Compound  Space group  Case  Theory  Remark  Result
ZrCp(NMe2)3 adsorbed on amorphous SiO2 with 4.1 Si-CH3 per nm²  -  coverage 0.69 per nm², intact  r2SCAN+rVV10  not checked against measurements; one small patch, and a learned potential made the glass  E_ad (negative values indicate attraction to the surface) -0.78 eV
gas-phase reaction BMeF2 → BF2 + Me  -  -  r2SCAN-D4//PBE0-D3(BJ)  not checked against measurements  bond dissociation enthalpy at 298 K 428.3 kJ/mol
Y4PdGa12  Im-3m  r2SCAN structure  r2SCAN  -  mean Fermi velocity v_F 6.96 ×10⁵ m/s
gas-phase ion-pair formation e⁻ + ZrCp(NH2)2 → Zr(NH2)2⁺ + Cp⁻ + e⁻  -  -  PBE0-D3(BJ)//ωB97X-D3(BJ)  not checked against measurements  0 K thermochemical limit for the reaction 8.72 eV
amorphous In-Ga-Zn oxide (In:Ga:Zn = 5:1:6)  -  O atom (bonded to 1 In and 3 Zn; 3.99 Å from the defect) at interstitial H (charge -1; as a hydroxyl; nearest metals Zn at 2.4 Å, In at 2.6 Å, In at 2.8 Å, In at 2.9 Å and In at 3.1 Å)  HSE06 on r2SCAN geometries  such values missed their lab check; a learned potential made the glass; metals trap two of the electrons, and in HSE06 such forms are almost never as stable as charge +1; includes a lasting rearrangement of the glass  ¹⁷O quadrupole coupling constant (C_Q) -1.68 MHz
wurtzite aluminium nitride  #186  N vacancy, charge +2, spin 1/2, about C3v symmetry, nucleus: Al with 4 N at 1.86 to 1.93 Å, 5.1 Å from the atom with the most spin, mean of 3 alike  HSE06  -  quadrupole coupling constant C_Q(²⁷Al) 6.63 MHz; asymmetry of the EFG tensor 0.70; Voronoi atomic spin population ρ 0.002 electrons; spin-up minus spin-down p occupation in the atom's PAW sphere 0.001 electrons
gas-phase electron–NiOCl collision process yielding the NiO⁺ fragment ion, a neutral Cl atom and 2 free electrons  -  -  PBE0-D3(BJ)//ωB97X-D3(BJ)  not checked against measurements  0 K thermochemical limit for the reaction 12.76 eV
amorphous In-Ga-Zn-O (In:Ga:Zn = 1:4:1)  -  O atom (bonded to 3 Ga and 1 Zn; 2.67 Å from the defect) at interstitial H (charge +1; as a hydroxyl; nearest metals Ga at 2.3 Å, Zn at 2.5 Å, Ga at 2.5 Å, Ga at 2.5 Å and Zn at 2.8 Å)  r2SCAN  such values missed their lab check; a learned potential made the glass  ¹⁷O quadrupole coupling constant (C_Q) 2.10 MHz; asymmetry η_Q of the quadrupole coupling tensor 0.19
Be-doped, O-deficient anatase TiO2 (1 Be_Ti + 1 V_O in 8 f.u.)  -  lowest arrangement found, stress-free, space group P1  DD-PBE0 on r2SCAN+rVV10 geometries  not checked against measurements  theoretical bandgap 4.20 eV
CH3CH(CH2)NC(CH3)NC(CH2)CH2(ads) on Cu(111)  -  -  rev-vdW-DF2  -  q_ads (Bader) -0.89 e; adsorbate-induced work function change, one adsorbate per 1.41 nm² -0.96 eV; wavenumber of the stiffest harmonic adsorbate mode 3114 1/cm
amorphous HfO2 with 6.7 OH/nm²  -  tetrakis(dimethylamido)hafnium adsorbed on a full inhibitor layer of 2,2,6,6-tetramethyl-3,5-heptanedione (enol) (bound by Hthd + OH* → C11H19O2* + H2O; 1.7 per nm²), 1.19 nm² cell  r2SCAN+rVV10  one patch of a glass that a learned potential made  min. d(H···H) between adsorbate and inhibitor 2.28 Å; height of the precursor Hf atom above the topmost heavy atom of the undisturbed layer 1.3 Å; sum of the Bader net atomic charges over the adsorbed molecule 0.01 e
bare W(110) surface  -  reaction Hf(OtBu)4 → C16H35HfO4* + H* (by C-H scission; Hf(OtBu)4 = tetrakis(tert-butoxo)hafnium) at a full inhibitor layer of butanal (bound by butanal → C4H7O* + ½ H2; 4.0 per nm²), 1.48 nm² cell  r2SCAN+rVV10  -  net Bader charge of the reacting W atom at the TS 0.32 e; net Bader charge of the reacting C atom at the TS -0.31 e; net Bader charge of the reacting H atom at the TS -0.22 e
PSG with a 1:8 P:Si atomic ratio (modeled as Si32P4O74)  -  one Cl2 molecule, at one cell's bottleneck, in a ring of 9 Si, 1 P and 10 O atoms, centred 1.9 Å from the nearest atom of the undisturbed glass, closest contact Cl to O 2.76 Å  PBE0-D3(BJ) on r2SCAN+rVV10 geometries  not checked against measurements; the glass is a bond-switching model  percolation barrier for permeation through the glass, measured from the free gas 1.50 eV; diffusion energy barrier ΔE_diff (top of the easiest pathway through the glass, with the lowest-energy site as zero) 1.49 eV
Ru(0001) with its terrace covered by 1.0 Br per nm²  -  etch step *Ru + *Br → RuBr(g) (the Ru is an adatom, and takes Br from the terrace), 1.01 nm² cell  r2SCAN+rVV10  the open-shell product is less sure  ZPE(separated products) − ZPE(reactants) -0.05 eV
TiAlN2  I41/amd  interstitial Au, an ordered alloy  r2SCAN  not checked against measurements  dissolution energy of Au, referenced to bulk Au 12.13 eV
the gas-phase dissociation CoO(OH) → CoO + OH  -  -  r2SCAN-D4//ωB97X-D3(BJ)  not checked against measurements  bond dissociation energy D_0 4.03 eV